Calculated properties

1. hexagonal MoWS₂Se₂ (space group P6̄m2, no. 187): DFT-LDA average electron effective mass 0.62 m0
2. In3PAs2 (space group Imm2): SevenNet-l3i5 (machine-learned potential) Hill shear modulus 24.77 GPa, Hill-averaged Young's modulus 63.86 GPa, Voigt-Reuss-Hill Poisson ratio ν_VRH 0.289, empirically predicted hardness H_V 3.741 GPa, speed of sound (longitudinal, polycrystalline) 4.052 km s⁻¹, transverse elastic wave velocity in the polycrystal 2.207 km s⁻¹
3. orthorhombic FeCoNi intermetallic (space group Imm2, no. 44): DFT (PBEsol) cell volume per atom 10.7 Å³ per atom
4. trigonal HfSiC₂ (space group P3m1, no. 156), -0.5% biaxial strain in the (11-20) plane: PBE+SOC (remark: doubtful) harmonic mean of the directional hole effective masses 0.835 m0
5. rhombohedral Y₂ScGaN₄ (yttrium scandium gallium nitride) (space group R3̄m, no. 166): DFT (r2SCAN) minimum optical phonon frequency ω_min at the Γ point (imaginary modes negative) 69.91 cm^-1
6. tetragonal RhIrAl₂ intermetallic (space group P4/mmm, no. 123), on the lattice of RhCoAl2: DFT (PBE) minimum optical phonon frequency ω_min at the Γ point (imaginary modes negative) 140.6 cm^-1
7. monoclinic IrPt₃Al₄ intermetallic (space group Pm, no. 6): DFT (PBE) theoretical band gap 0.00 eV
8. Mg5ZnSe6 (space group Cmmm): mBJ harmonic mean of the directional hole effective masses 0.590 m0
9. tetragonal CsKMgS₂ (cesium potassium magnesium sulfide) (space group P4̄m2, no. 115): DFT (PBEsol) ρ_calc 2.902 g/cm^3, mean nearest-neighbour distance 2.863 Å, a 4.661 Å, lattice parameter c 6.858 Å, mean S-site bond distance (CN = 2) 2.641 Å
10. tetragonal KCuH₃ (potassium copper hydride) (space group I4/mcm, no. 140), +2.4% uniaxial strain along [110]: DFT (PBEsol) (remark: doubtful: the cells may differ in a second way, such as a distortion that only some of them made, so their differences needn't come from the stated change) elastic strain energy -0.364 meV atom⁻¹, σ (uniaxial, tension positive) -0.031 GPa
11. SrMnO3 (space group C2221), +1.5% biaxial strain in the (001) plane: DFT (PBEsol) (remark: not the ground state) maximum first-shell O–neighbour separation r_max 1.959 Å, lattice strain perpendicular to the (001) planes -0.765 %
12. monoclinic Ni₃Cu₃Sn₂ intermetallic (space group Pm, no. 6), -1% uniaxial strain along [100]: DFT (r2SCAN) a 4.554 Å, cell length b 4.296 Å, lattice parameter c 5.374 Å, ρ_calc 9.544 g/cm^3, mean nearest-neighbour distance 2.556 Å, shortest Cu–neighbor distance in the first coordination shell 2.522 Å
13. Ta2O5 (space group Cmmm), +2% biaxial strain in the (100) plane, other dimensions held: HSE06@PBE theoretical band gap 3.91 eV; vs measured: unstrained Ta2O5 (phase not stated): band gap = 4.0 eV (approximate)
14. cubic KRb₂AsF₆ (space group Fm3̄m, no. 225), on the lattice of Rb2KInF6: mBJ (remark: doubtful) average electron effective mass 2.09 m0
15. orthorhombic IrCu₂Al₃ intermetallic (space group Cmmm, no. 65): DFT-LDA cell volume per atom 12.7 Å³ per atom
16. orthorhombic GaAl₃As₄ (gallium aluminum arsenide) (space group Amm2, no. 38), +1.2% biaxial strain in the (100) plane: PET-MAD-S 1.6 (machine-learned potential) minimum optical phonon frequency ω_min at the Γ point (imaginary modes negative) 68.35 cm^-1
17. orthorhombic Sr₂HfTiO₆ (strontium hafnium titanium oxide) (space group Pmm2, no. 25): DFT (PBEsol) heat of formation -3.36 eV per atom
18. orthorhombic dilithium metasilicate (space group Cmc2₁, no. 36), -2.4% biaxial strain in the (100) plane, other dimensions held: DFT-LDA theoretical band gap 5.62 eV
19. trigonal ZrSiC₂ (space group P3m1, no. 156): DFT (r2SCAN) harmonic mean of the directional hole effective masses 1.183 m0
20. monoclinic Mg₃Al₄ intermetallic (space group C2/m, no. 12), +2% biaxial strain in the (001) plane: EAM (force field) (remark: doubtful: it relaxed to a cell whose proportions differ from the given one's by over 8%) elastic strain energy 3.640 meV atom⁻¹, mean in-plane stress (negative in compression) 1.526 GPa
21. cubic lead(II) titanate (space group Pm3̄m, no. 221), started as Pm-3m: DFT (PBEsol) theoretical band gap 1.56 eV
22. HfPtS4 (space group P2/m), +1.6% uniaxial strain along [001]: MACE-MPA-0+D3(BJ) (machine-learned potential) elastic strain energy 1.274 meV atom⁻¹, σ (uniaxial, tension positive) 1.260 GPa
23. monoclinic AlGa₂ScIn₂N₆ (space group Cm, no. 8): DFT (PBEsol) a 12.19 Å, cell length b 3.333 Å, lattice parameter c 7.901 Å, ρ_calc 5.609 g/cm^3, mean nearest-neighbour distance 1.974 Å, β (conventional cell) 104.6 °
24. Hf2Zr2CN3 (space group Imm2), +1% biaxial strain in the (010) plane: DFT (PBE) mean density of states in a window of roughly ±0.2 eV centred on E_F 0.265 states/eV per atom